DFT results

When a sheet of In2SeS is calculated with AM05 (remark: without LO-TO splitting), the top zone-centre optical mode is 276 1/cm.